First-principles data

[GGA-PBEsol] La2Ag3Cu [Cm, monoclinic]: enthalpy of formation = -0.24 eV per atom
[PET-MAD-S 1.6 (machine-learned potential)] LiAgSc2Se3Te [P1, triclinic]: enthalpy of formation = -1.29 eV per atom
[LDA] Cs2TeCl4Br2 [I4/mmm, tetragonal] (remark: doubtful: it includes the strain energy of another functional's geometry): enthalpy of formation = -1.47 eV per atom
[SevenNet-0 (machine-learned potential)] Rh2NiZn4 [I4/mmm, tetragonal]: enthalpy of formation = -0.30 eV per atom
[MS1] In4GeSb2Te [I-42m]: enthalpy of formation = -0.13 eV per atom
[r2SCAN+D3(BJ)-ATM] ilmenite ZnSnO3: enthalpy of formation = -1.75 eV per atom
[LDA] Co2Si2Ge [P-3m1]: enthalpy of formation = -0.44 eV per atom
[WC] Ca2OTe [P4/nmm] (remark: doubtful: it includes the strain energy of another functional's geometry): enthalpy of formation = -2.33 eV per atom
[GGA-PBEsol] Mg2HgZnTe4 [P3m1]: enthalpy of formation = -0.53 eV per atom
[HSE06] ordered Ga0.5Al0.5P0.75Sb0.25 [R3m, rhombohedral]: enthalpy of formation = -0.46 eV per atom
[r2SCAN+D4] ordered Cd0.4Zn0.6S0.4Te0.6 [R3m, rhombohedral]: enthalpy of formation = -0.64 eV per atom
[LDA] Au3P2 [P-4m2, tetragonal] (remark: doubtful: it includes the strain energy of another functional's geometry): enthalpy of formation = 0.22 eV per atom